compound & space group & case & functional & remark & isotropic hyperfine coupling A_iso of the ⁷³Ge nucleus [MHz] & b(⁷³Ge) (hyperfine tensor with A∥ = a + 2b) [MHz] \\
\hline
alpha-germanium & - & (V_{Ge} + Sb_{Ge}) complex, at the measured lattice, charge -2, spin 1/2, about Cs symmetry, nucleus: Ge with 4 Ge at 2.46 to 2.52 Å, 4.46 Å from the atom with the most spin, mean of 2 alike & DD-PBE0 on HSE06 geometries & probably depends on the cell's size; the isotropic part lacks core polarization & -4.17 & -0.78 \\
corundum (aluminum(III) oxide) & - & (Hf_{Al} + Ge_{Al}) complex, charge -1, spin 1/2, about C3 symmetry, nucleus: Ge with 3 O at 2.01 Å, part of the defect and with the most spin & HSE06 hybrid DFT & the isotropic part lacks core polarization & -167 & -30.6 \\
monoclinic zirconium(IV) oxide & No. 14 & (Ge_{Zr} + Cl_{O}) complex, charge 0, spin 1/2, on the O site with 3 Zr at a mean 2.09 Å, about C1 symmetry, nucleus: Ge with 4 O at 1.82 to 2.16 Å and 1 Cl at 2.43 Å, part of the defect and with the most spin & HSE06 hybrid DFT & this charge is never the stable one; the isotropic part lacks core polarization & -1131 & -11.7 \\
quartz-type germanium(IV) oxide & - & (Si_{Ge} + Al_{Ge}) complex, charge +1, spin 1, about C1 symmetry, nucleus: Ge with 4 O at 1.71 to 1.86 Å, 1.86 Å from the atom with the most spin & r2SCAN on HSE06 geometries & the isotropic part lacks core polarization & 6.08 & 0.20 \\